First-principles data

At the HSE06-D3(BJ) on r²SCAN+rVV10 geometries level, a bilayer of GaSe-type GaInS2 (S-In-Ga-S from the bottom) on SnS2 in AbC CaaC stacking (sites lettered from the bottom, anions in capitals, strained to a common lattice) (remark: not checked against measurements) shows an out-of-plane potential difference (top minus bottom, in vacuum) of 434.0 mV.
According to ωB97M-V/SMD//B3LYP-D4, the intermediate in the aqueous cleavage of the In-N bond of InF2(H2O)-NHIn(OH)2(H2O) (a cluster model of InN) by H3PO4 (3 further explicit waters, etchant at 1 mol/L, a path on which the metal first binds the new group; at this point: with the bond whole and a new group other than water on the metal) has a Wiberg index of the scissile In–N bond to the leaving group of 0.45, a partial charge on the central In from IAO population analysis of 1.59 e and an intrinsic atomic orbital (IAO) charge of the departing nitrogen of -1.00 e.